First-principles data

When the point defect In_Ge in GeSiO4 [C2221, no. 20] (sublattice concentration 1/4) is calculated with PET-OMat-S (machine-learned potential), the ΔE_sub is 3.18 eV.

When the point defect Al_Zn in CaZn2Sb2 [P-3m1, no. 164] (sublattice concentration 1/12) is calculated with r2SCAN meta-GGA, the ΔE_sub is 0.59 eV.

We ran r2SCAN meta-GGA on the point defect B_C (next to 6 Zr) in Zr3TiC4 [Pm-3m, no. 221] (sublattice concentration 1/16) and found that its ΔE_sub is 1.58 eV.

We ran PET-OMat-S+D3(BJ) (machine-learned potential) on the point defect Hg_Al in Li2InAlSe4 [I-4, no. 82] (sublattice concentration 1/4) and found that its ΔE_sub is 2.72 eV.

When Mo substituting for Nb in K2NbBiO6 [Fm-3m] (1 in 4) is calculated with DFT (PBE), the ΔE_sub is 1.77 eV.

We ran DFT (PBE) on the point defect Ge_As in Al3P2As [P3m1, no. 156] (sublattice concentration 1/4) and found that its ΔE_sub is 1.78 eV.

When the point defect Al_Cd in chalcopyrite CdSiAs2 (sublattice concentration 1/8) is calculated with PET-MAD-S 1.6 (machine-learned potential), the ΔE_sub is 0.01 eV.

We ran PET-MAD-S 1.6 (machine-learned potential) on the point defect Ge_Al in B2 NiAl [Pm-3m, no. 221] (sublattice concentration 1/16) and found that its ΔE_sub is 1.30 eV.

When the point defect I_Se in TeSe [P3221, no. 154] (+1.6% biaxial strain in the (0001) plane, 1/12 doping) is calculated with r2SCAN+D3(BJ), the ΔE_sub is 0.67 eV.

When the point defect Re_Mo in HfZrWMo3 [R3m, no. 160] (sublattice concentration 1/12) is calculated with r2SCAN meta-GGA (remark: doubtful: it includes the strain energy of another functional's geometry), the ΔE_sub is -0.60 eV.

We ran PET-OMAD-S (machine-learned potential) on La substituting for Hf in a sheet of HfTiSe4 (1 in 6) and found that its ΔE_sub is 0.54 eV.

We ran DFT (PBE) on the point defect Cd_Ca in CsCaCl3 [Cmmm, no. 65] (-1.5% biaxial strain in the (110) plane (indexed on the ordered cell), 1 in 6) and found that its ΔE_sub is 4.04 eV.

We ran PET-OMat-S (machine-learned potential) on the point defect Cl_Te (site 2 of 2) in Cd2Zn3S3Te2 [R3m, no. 160] (sublattice concentration 1/8) and found that its ΔE_sub is -0.39 eV.

We ran DFT (PBEsol) on the point defect In_Ge (site 2 of 2) in GeSi2N4 [Pm, no. 6] (sublattice concentration 1/4) and found that its ΔE_sub is 3.84 eV.

We ran PET-OMAD-S (machine-learned potential) on the point defect Sb_P in MoP [P3m1, no. 156] (sublattice concentration 1/18) and found that its ΔE_sub is 2.79 eV.

When Si substituting for Ge (next to 4 Ge) in SnGe3 [R3m] (under +0.5% of biaxial strain in the (0001) plane ({111} on the underlying cubic axes), 1 in 21) is calculated with DFT (PBEsol), the ΔE_sub is 0.15 eV.

We ran r2SCAN meta-GGA on Pb substituting for Ga (site 2 of 2) in In2Ga2AlSb5 [C2] (1 in 6) and found that its ΔE_sub is 1.03 eV.

We ran DFT (PBE) on the point defect Si_N (next to 1 In, 2 Sc and 3 Y) in Y2ScInN4 [I-4m2, no. 119] (sublattice concentration 1/16) and found that its ΔE_sub is 5.05 eV.

We ran MACE-MPA-0+D3(BJ) (machine-learned potential) on the point defect Cd_In in InGaTe2 [P-6m2, no. 187] (sublattice concentration 1/8) and found that its ΔE_sub is 0.33 eV.

We ran DFT (PBE) on the point defect Ge_As (site 2 of 5) in Ga4Al2As5Sb [P3m1, no. 156] (sublattice concentration 1/15) (remark: doubtful) and found that its ΔE_sub is 1.28 eV.

When the point defect Cl_Se (site 8 of 9) in Sn5SSe9 [P3m1, no. 156] (sublattice concentration 1/27) is calculated with PET-MAD-S 1.6 (machine-learned potential) (remark: doubtful: it includes the strain energy of another functional's geometry), the ΔE_sub is -0.88 eV.

We ran r2SCAN meta-GGA on Bi substituting for Te in Hg2STe [R3m] (1 in 7) and found that its ΔE_sub is 1.25 eV.

When the point defect Al_Si in H2ZnSiO4 [Pm, no. 6] (sublattice concentration 1/4) is calculated with DFT (PBEsol), the ΔE_sub is 0.47 eV.

When the point defect P_O (site 1 of 3) in WIr3O8 [Cmmm, no. 65] (sublattice concentration 1/16) is calculated with vdW-DF-cx, the ΔE_sub is 2.26 eV.